First-principles data

compound; symmetry; system; functional; remark; result
Sr2TiMnO6; P4/mmm; -; PET-OMat-S (machine-learned potential); not the ground state; "shear modulus (Hill average) 102.4 GPa; Young's modulus (Hill average) 249.0 GPa; elastic constant C11 268.9 GPa; elastic constant C12 79.20 GPa; elastic constant C13 80.85 GPa; elastic constant C33 298.4 GPa"
Mg₂SnGeO₆; #146; -; rigid-ion Morse (force field); -; "shear modulus (Hill average) 86.60 GPa; Young's modulus (Hill average) 222.9 GPa; elastic constant C11 298.6 GPa; elastic constant C12 122.8 GPa; elastic constant C13 103.0 GPa; elastic constant C33 317.0 GPa"
MnPdPtNi9; P4mm; -; MACE-MPA-0 (machine-learned potential); -; "shear modulus (Hill average) 90.83 GPa; Young's modulus (Hill average) 235.8 GPa; elastic constant C11 274.6 GPa; elastic constant C12 157.2 GPa; elastic constant C13 155.6 GPa; elastic constant C33 264.9 GPa"
ordered Si₀.₅Ge₀.₅; #187; -; GFN1-xTB (tight binding); -; "shear modulus (Hill average) 37.45 GPa; Young's modulus (Hill average) 96.44 GPa; elastic constant C11 133.6 GPa; elastic constant C12 51.60 GPa; elastic constant C13 40.90 GPa; elastic constant C33 147.6 GPa"
TaMo₅; #10; -; EAM (force field); -; "shear modulus (Hill average) 114.1 GPa; Young's modulus (Hill average) 297.9 GPa"
CaTi₂SnO₆; #225; -; SevenNet-0 (machine-learned potential); -; "shear modulus (Hill average) 88.19 GPa; Young's modulus (Hill average) 226.3 GPa; elastic constant C11 300.9 GPa; elastic constant C12 110.2 GPa; elastic constant C44 83.72 GPa"
lithium nitrate; #167; -; LDA; -; "shear modulus (Hill average) 36.62 GPa; Young's modulus (Hill average) 90.52 GPa; elastic constant C11 131.4 GPa; elastic constant C12 36.66 GPa; elastic constant C13 24.77 GPa"
ordered Ta₀.₅Nb₀.₅C; #174; -; PET-MAD-S 1.6 (machine-learned potential); -; "shear modulus (Hill average) 143.1 GPa; Young's modulus (Hill average) 363.7 GPa; elastic constant C11 419.6 GPa; elastic constant C12 203.0 GPa; elastic constant C13 131.8 GPa; elastic constant C33 615.5 GPa"
MnFePt₂; #47; -; PET-OMat-S (machine-learned potential); -; "shear modulus (Hill average) 134.6 GPa; Young's modulus (Hill average) 345.4 GPa"
ordered In₀.₅Ga₀.₅S; #160; -; MACE-MPA-0+D3(BJ) (machine-learned potential); -; "shear modulus (Hill average) 16.97 GPa; Young's modulus (Hill average) 41.44 GPa; elastic constant C11 79.59 GPa; elastic constant C12 25.61 GPa; elastic constant C13 -4.25 GPa; elastic constant C33 47.13 GPa"
Al5P4As; Imm2; -; GFN1-xTB (tight binding); -; "shear modulus (Hill average) 36.49 GPa; Young's modulus (Hill average) 93.15 GPa; Poisson's ratio (Hill average) 0.276; Vickers hardness (empirical estimate) 5.511 GPa; longitudinal speed of sound in a polycrystal 6.760 km/s; transverse speed of sound in a polycrystal 3.759 km/s"
Mg₂Co₃Ni₃C₂; #115; -; PET-OMat-S (machine-learned potential); -; "shear modulus (Hill average) 80.34 GPa; Young's modulus (Hill average) 210.2 GPa; elastic constant C11 342.4 GPa; elastic constant C12 103.8 GPa; elastic constant C13 103.2 GPa; elastic constant C33 337.0 GPa"
In₂AlAs₃; #156; -; r2SCAN; -; "shear modulus (Hill average) 33.21 GPa; Young's modulus (Hill average) 84.76 GPa; elastic constant C11 113.2 GPa; elastic constant C12 40.59 GPa; elastic constant C13 33.98 GPa"
FeCo₃; #164; ordered, space group P-3m1, 25% unlike pairs; MEAM (force field); -; "shear modulus (Hill average) 79.05 GPa; Young's modulus (Hill average) 209.7 GPa; highest zone-centre vibration of the computed cell 294.9 cm⁻¹; energy relative to the P-6m2 order -0.081 meV/atom"
Zr3Si3N8; R-3m; -; SevenNet-0 (machine-learned potential); -; "shear modulus (Hill average) 72.51 GPa; Young's modulus (Hill average) 197.5 GPa; elastic constant C11 318.6 GPa; elastic constant C12 180.9 GPa; elastic constant C13 181.9 GPa; elastic constant C33 435.7 GPa"
Cd₄Mg₂S₅Te; #156; -; PET-MAD-S 1.6+D3(BJ) (machine-learned potential); -; "shear modulus (Hill average) 16.49 GPa; Young's modulus (Hill average) 45.07 GPa; elastic constant C11 83.63 GPa; elastic constant C12 45.49 GPa; elastic constant C13 39.08 GPa; elastic constant C33 92.76 GPa"